optB88-vdW//rev-vdW-DF2 gives the reaction SiCl3CH3* → CH3* + SiCl3* on Si-terminated hexagonal MoSi2(10-11) (remark: the same calculation in rev-vdW-DF2 missed its lab check) an activation barrier from the adsorbed reactant of 2.16 eV and an energy of the transition state relative to the gas-phase reactant of 1.58 eV.
DD-PBE0 on HSE06 geometries predicts that the Cl_C defect in cubic diamond (carbon) (charge -1, spin 1, about C2v symmetry, nucleus: C with 4 C at 1.48 to 1.56 Å, 1.48 Å from the atom with the most spin, mean of 4 alike) has an isotropic ¹³C hyperfine coupling a of -10.9 MHz, an axial ¹³C hyperfine coupling b (A∥ = a + 2b) of 0.53 MHz and a net spin on the atom (in its Voronoi cell) of -0.001 electrons.
HISS gives arsenic occupying an indium lattice site near the interface of Al₂O₃ on In-terminated InAs(001) (6.8 Å into the InAs from interface 1, the upper cation-terminated (001) face of InAs against Al2O3, at a site bonded to 4 As) (remark: one site in one model; the same calculation in HSE06 missed its lab check) an effective correlation energy U (charge +1) of 0.14 eV.
optB88-vdW//rev-vdW-DF2 predicts that the formation of Mo(NH₂)F₂* and HF* from Mo(NH₂)(HF)F₂* on the Mo/N-terminated (001) facet of β-phase Mo₂N (remark: this method puts whole depositions too far uphill) has a reaction energy (each species adsorbed separately) of -0.06 eV.
r²SCAN gives the aluminum self-interstitial diffusing along the symmetrical Σ3 (112)[11̄0] tilt boundary in CsCl-structured NiAl (remark: not checked against measurements; the defect's lowest form includes an antisite, and might come apart) a segregation energy from the same defect in bulk NiAl (negative if bound) of -1.38 eV.
harmonic transition-state theory on rev-vdW-DF2 gives the surface reaction CH₃OH_ads → CH₃O_ads + H_ads on Mo(110) with 2.7 × 10¹⁴ cm⁻² of preadsorbed CH₂CHCH₂ (slab area 1.12 × 10⁻¹⁴ cm² per cell) (remark: this method missed its lab check on clean surfaces' barriers; any barrier to entering the layer is left out) a log10 of the reaction probability per collision from the gas (300 °C, if the layer doesn't block it) of 0.0.
one-shot HSE06 on r2SCAN+rVV10 orbitals and geometries predicts that an unsupported 6-cation-layer ZrO₂ (010) slab cleaved from the monoclinic P21/c phase (substitutional NH on O sites, 2 per side per 27 Å² cell) (remark: not checked against measurements; sensitive to the arrangement of H; the k-mesh can miss a band edge) has an ionisation energy (mean of both faces) of 6.58 eV, an electron affinity (mean of both faces) of 1.56 eV and a calculated band gap (counting any surface states) of 5.03 eV.
HSE06 on r2SCAN geometries predicts that a Ga atom (bonded to 4 O; 3.53 Å from the defect) at an O vacancy holding two H (charge 0; as two H on metals; the missing O was bonded to 1 In, 1 Ga and 2 Zn; nearest metals In at 1.9 Å, Zn at 2.4 Å, Zn at 2.4 Å, Ga at 2.7 Å and Zn at 3.4 Å) in a-InGaZnO (In:Ga:Zn = 1:1:2) (remark: such values missed their lab check; a learned potential made the glass; includes a lasting rearrangement of the glass) has a quadrupole coupling C_Q of ⁷¹Ga of 26.9 MHz.
transition-state theory on optB88-vdW//r2SCAN+rVV10 (no better than guessing on published processes) gives the initial uptake of (1-ethyl-1,4-cyclohexadiene)(ethylbenzene)ruthenium after the inhibitor aniline (100 Pa; a layer with a one-molecule gap in each cell wherever it stays) on bare TiN(100) versus amorphous SiO₂ with 4.1 OH per nm² (precursor partial pressure 10 Pa) (remark: r2SCAN+rVV10 missed its lab check on sticking probabilities; first steps on ideal surfaces, not a film's selectivity; one patch of a glass that a learned potential made; the reference surface relaxed to a lower form; the slab has a lower form; this approach missed its lab check on selectivity; uptake on SiO2 is rough; uptake on TiN(100) is rough) a log10 of the uptake rate on TiN(100) over that on SiO2 (150 °C) of -21.1.
r²SCAN predicts that a Zn atom (bonded to 4 O; 2.64 Å from the defect) at an O vacancy (charge 0; the missing O was bonded to 1 In, 1 Ga and 2 Zn; nearest metals Ga at 1.5 Å, Zn at 1.8 Å, In at 2.3 Å, Zn at 2.6 Å and Ga at 3.4 Å) in amorphous InGaZnO4 (cooled at 270 K/ps) (remark: such values missed their lab check; a learned potential made the glass; the structure isn't a minimum in HSE06; includes a lasting rearrangement of the glass) has a quadrupole coupling C_Q of ⁶⁷Zn of 42.0 MHz and a field-gradient asymmetry η of 0.85.
r2SCAN-D4//ωB97X-D3(BJ) gives the gas-phase dissociation Si(iPr)4 → Si(iPr)3 + iPr (remark: not checked against measurements) a bond dissociation energy at 0 K of 3.07 eV.
B2GP-PLYP-D3(BJ)//ωB97X-D3(BJ) predicts that the gas-phase dissociative electron attachment e⁻ + CHFCl2 → CFCl2⁻ + H (remark: not checked against measurements) has a thermochemical threshold energy at 0 K of 2.07 eV.
r2SCAN+rVV10 predicts that the etch step CCl4(g) → CCl3 (near the surface, with no covalent bond to it) + Cl (on 3 Mo) (CCl4 breaking its C-Cl bond) on monolayer MoS2, with one top S in 16 missing (periodic surface cell, 1.40 nm² in area) has a Bader charge of the reacting Mo atom at the transition state of 1.23 e, a Bader charge of the reacting C atom at the transition state of 0.44 e and a Bader charge of the reacting Cl atom at the transition state of -0.34 e.
rev-vdW-DF2 gives adsorbed SiCl on the (110) surface of tungsten (slab area 1.14 × 10⁻¹⁴ cm² per cell) (remark: a forced packing, past saturation) a work function (12.3 per nm²) of 4.99 eV, a mean Bader charge per adsorbate (12.3 per nm²) of -0.12 e, a work function (14.1 per nm²) of 4.37 eV and a mean Bader charge per adsorbate (14.1 per nm²) of -0.13 e.
GGA-PBEsol predicts that interstitial F at the coincidence interface of NiAl(110) with Ru(0001) (one solute atom per 0.93 nm², matched at 8:15 surface cells, rotated by 30°, Ru strained by -0.2% and -2.2%) (remark: the same calculation in r2SCAN missed its lab check; an idealized interface, with no sites tried inside the Ru; the conductor would break within itself first) has a Rice-Wang change in the work of separation per solute atom (negative if embrittling) (solute on the NiAl fracture surface) of -2.93 eV.
r2SCAN-D4//ωB97X-D3(BJ) gives Cl⁻ production by DEA to gas-phase SnOCl with SnO as the neutral fragment (remark: not checked against measurements) a thermochemical threshold energy at 0 K of -1.48 eV.